Calculated properties

r2SCAN+rVV10 gives the band of the N-H stretch of weakly hydrogen-bonded NH bonded to two Si (mixed with the antisymmetric N-H stretch of NH2 bonded to Hf and Si; one mode per cell) at the reacting site after the step N-H* + Hf(NEtMe)4 → N-Hf(NEtMe)3* + HNEtMe on β-Si$_{3}$N$_{4}$(0001) covered with NH$_{2}$ (6.0 nm⁻²) and NH (6.0 nm⁻²) (A$_{cell}$ = 1.5 nm²) (remark: such values missed their lab check in r2SCAN+rVV10; the product may have lower forms; rough for a hydrogen-bonded group) an anharmonicity-corrected wavenumber (Morse model) of 3357 cm^-1.
r2SCAN+rVV10 predicts that the band of the antisymmetric N-H stretch of weakly hydrogen-bonded NH2 bonded to Al (6 modes per cell) at the reacting site before the step N-H* + HfCl4 → N-HfCl3* + HCl on AlN(10-10), with one NH2 on each top Al and one H on each top N (0.9 nm² cell) (remark: rough for a hydrogen-bonded group) has an anharmonicity-corrected wavenumber (Morse model) of 3395 cm^-1.
r2SCAN+rVV10 gives the band of the O-H stretch of hydrogen-bonded OH bonded to Si (one mode per cell) at the reacting site after the step O-H* + HfCl4 → O-HfCl3* + HCl on OH-terminated amorphous SiO$_{2}$ (4.1 OH nm⁻²) (A$_{cell}$ = 1.5 nm²) (remark: such values missed their lab check in r2SCAN+rVV10; one small patch, and a learned potential made the glass; the product may have lower forms; rough for a hydrogen-bonded group) an anharmonicity-corrected wavenumber (Morse model) of 3294 cm^-1.